DFT results

Compound, Space group, Case, Theory, Result
orthorhombic Zn₃PtPd₄, "Pmmm, #47", -, DFT (r2SCAN), ρλ along the worst axis 16.2 ×10⁻¹⁶ Ω m²
Y3MgAgAu2Al2, Amm2, -, DFT (r2SCAN), "ħω_p (intraband, unscreened) 3.79 eV; smallest principal Drude plasma energy ħω_p 2.45 eV; lowest plasmon energy ħω_pl 12.95 eV; LSPR quality factor −ε′/ε″ (λ = 633 nm) 0.11; opaque-surface solar absorptance α_sol 40 %; T_vis of a 10 nm film 25 %"
orthorhombic SnGaIrCa, "Cmc2₁, #36", -, DFT (r2SCAN), avg. Bader vol. (Ca) 13.6 Å³; avg. Bader vol. (Ir) 26.3 Å³; avg. Bader vol. (Ga) 18.0 Å³; avg. Bader vol. (Sn) 24.7 Å³
trigonal Al₂Pd₂ZrMg, "P3̄m1, #164", -, DFT (r2SCAN), closest Pd–Al contact distance 2.54 Å; closest Mg–Al contact distance 2.90 Å; closest Zr–Pd contact distance 2.98 Å
orthorhombic SrBa₃S₄, "Cmmm, #65", -, r2SCAN+rVV10 shifted to the HSE06 gap, refractive index extrapolated to infinite wavelength 2.10; high-frequency relative permittivity 4.40; index of refraction at 589 nm 2.19; long-wavelength birefringence 0.001; 589 nm birefringence 0.002; Abbe coefficient 15
orthorhombic Ir₆Zr₃Si₅, "Pmmn, #59", -, DFT (r2SCAN), cell volume per atom 15.7 A^3/atom
orthorhombic gallium monoxide, "Imm2, #44", -, DFT (r2SCAN), C11 214 GPa; C12 24.5 GPa; C13 67.0 GPa; C22 113 GPa; C23 44.1 GPa; C33 118 GPa
rhombohedral Np₂Cs₃Cl₉, "R3̄c, #167", 237Np Mössbauer spectrum, DFT (r2SCAN), Np isomer shift relative to NpAl₂ 27 mm/s
cubic PaAl₄Cu₃O₁₂, "Im3̄, #204", -, DFT (r2SCAN), closest Al–O contact distance 1.89 Å; closest Cu–O contact distance 1.94 Å; closest Pa–O contact distance 2.46 Å
rhombohedral YNa₂RbCl₆, "R3, #146", -, r2SCAN+rVV10, heat of formation -2.40 eV/atom
hexagonal BiNbMg₁₄, "P6̄m2, #187", -, DFT (r2SCAN), total DOS at the Fermi energy calculated with SOC 0.50 per eV per atom
rhombohedral CuIrRhBa, "R3m, #160", -, DFT (r2SCAN), cell volume per atom 22.7 A^3/atom